DFT results

La-Zn-In-Ga compound La$_2$Zn$_4$InGa$_3$ (P$\bar{4}$m2, No. 115), neutral zinc self-interstitial (Zn$_{i}$), 30-atom cell, from the pure elements / BEEF-vdW (remark: doubtful: it includes the strain energy of another functional's geometry) / formation energy 2.3 eV
Sr-Mg-Sn compound SrMgSn (Pnma, No. 62), (1 0 0) slab, 16.2 Å film / SCAN+rVV10 (remark: doubtful: it includes the strain energy of another functional's geometry) / surface energy 1.1 J/m²
Mn-Fe-Ir compound MnFeIr$_6$ (P4/mmm, No. 123) / PBEsol (remark: doubtful) / magnetocrystalline anisotropy (positive for an easy axis) -0.422 meV/atom / magnetocrystalline anisotropy per volume (positive for an easy axis) -5.076 MJ/m³
Pt3Ni4Ge4 (P3m1), neutral Ni vacancy (next to 6 Ge, 3 Ni and 4 Pt), 33-atom cell / HSE06 / density of states within about 0.4 eV of the Fermi level 0.308 states/eV per atom
stannite-type Cu$_2$HgGeTe$_4$ / r²SCAN+rVV10 / volume 28 Å³ per atom
W-Mn-Fe-Al compound WMnFeAl (F$\bar{4}$3m, No. 216), (1 1 0) slab, 6.2 Å film / HSE06 / magnetic moment 1.2 μB per atom
HfNi9Si2 (P4/mmm), neutral Hf vacancy, 48-atom cell, from the pure elements / r²SCAN+SOC (remark: doubtful: it includes the strain energy of another functional's geometry) / formation energy 4.1 eV
iron aluminum silicide Fe$_5$Al$_4$Si (P4/mmm, No. 123), (1 0 1) slab, 5.5 Å film / LDA+SOC / magnetic moment 0.6 μB per atom
W-Mo-Cu-Al compound WMoCuAl$_9$ (P312, No. 149) / optB88-vdW / density of states within about 0.4 eV of the Fermi level 0.470 states/eV per atom
La-Pt-Pd-Al compound LaPtPdAl$_2$ (P4/nmm, No. 129), (1 0 0) slab, 4.4 Å film / PBEsol / surface energy 1.3 J/m²
hafnium platinum aluminum antimonide Hf$_2$Pt$_2$AlSb (I$\bar{4}$2d, No. 122) / r2SCAN / volume 20 Å³ per atom
V-Au compound VAu$_3$ (P6$_3$/mmc, No. 194), (0001) slab, 9.2 Å film / CHGNet 0.3.0 (machine-learned potential) (remark: not the ground state) / surface energy 0.4 J/m²
L10 TaIr, (1 1 0) slab, 8.1 Å film / PBEsol / density of states within about 0.2 eV of the Fermi level 0.962 states/eV per atom
Cd$_3$ZnS$_3$Te (Pm, No. 6) / PBEsol / volume 25 Å³ per atom
YZrP2 (R-3m), neutral Zr interstitial, 28-atom cell / r2SCAN / largest shift of a host atom 1.162 Å
CoAsTe (P213), (001) surface, 11.8 Å film / HISS / calculated band gap 1.2 eV
Sr-Mg-Au compound SrMgAu (Pnma, No. 62) / MS1 / density of states within about 0.4 eV of the Fermi level 0.525 states/eV per atom
CaGe$_2$O$_5$ (P$\bar{1}$, No. 2), substitutional sodium impurity at the germanium site (NaGe) (site 1 of 3), 1 in 8 / r²SCAN+D3(BJ)-ATM / substitution energy 6.7 eV
Ca-Mg-Au compound CaMg$_2$Au$_2$ (P4/mmm, No. 123), neutral vacancy on the magnesium sublattice (VMg), 30-atom cell, from the pure elements / PBEsol / formation energy 0.8 eV
Al$_2$PAs, slab model of the (110) surface, about 8 Å thick, with Sb for the outermost As / SCAN+rVV10 / calculated band gap 1.3 eV
Ir-Ag-Zn compound IrAg$_2$Zn$_5$ (C2/m, No. 12), neutral vacancy on the iridium sublattice (VIr), 32-atom cell / PBEsol / density of states within about 0.4 eV of the Fermi level 0.299 states/eV per atom
Al7P6As (R3m), neutral Al vacancy (site 6 of 7), 56-atom cell / HSE06 (remark: doubtful: the moment doesn't fit the electron count, so bands are partly filled on this k-mesh) / calculated widest gap near the Fermi level 0.921 eV / calculated gap between filled and empty levels 0.000 eV / net spin moment of the cell 1.5 μB / largest spin moment on one atom 0.316 μB
L12 CrNi$_3$, substitutional manganese impurity at the chromium site (MnCr), 1 in 8 / r2SCAN / density of states within about 0.4 eV of the Fermi level 1.163 states/eV per atom / spin polarisation near the Fermi level 58.08 % / net spin moment of the cell 18.08 μB / largest spin moment on one atom 3.709 μB
WMo$_3$S$_4$Se$_4$ (Pmm2, No. 25), neutral vacancy on the selenium sublattice (VSe) (next to 2 Mo and 1 W), 24-atom cell, from the pure elements / SevenNet-0 (machine-learned potential) (remark: doubtful: it includes the strain energy of another functional's geometry) / formation energy 2.5 eV
Sc$_4$Sb$_2$PS (P2/m, No. 10) / PBEsol / density of states within about 0.4 eV of the Fermi level 0.385 states/eV per atom
Ta-V compound Ta$_8$V (I4/mmm, No. 139), (1 0 0) slab, 9.7 Å film / r2SCAN / work function 3.8 eV
strontium iron nitride Sr$_3$FeN$_3$ (P6$_3$/m, No. 176), neutral lithium interstitial defect (Li$_{i}$), 28-atom cell, from the pure elements / r2SCAN / formation energy 1.4 eV
lead telluride PbTe$_3$ (P4/nmm, No. 129), substitutional phosphorus impurity at the tellurium site (PTe) (next to 6 Te), 1 in 24 / vdW-DF (remark: doubtful: it includes the strain energy of another functional's geometry) / substitution energy 0.9 eV
Ca-Pd-Cu compound Ca$_2$Pd$_2$Cu (Immm, No. 71), (1 0 0) slab, 6.4 Å film / PBEsol / calculated band gap 0.0 eV
SrCa$_3$SiGe (Pm, No. 6) / PBEsol / calculated band gap 0.3 eV
VB2F8 (C2/m) / LDA+U / largest spin moment on one atom 2.657 μB
CsKNa2Te2 (P-3m1) / HSE06 / volume 38 Å³ per atom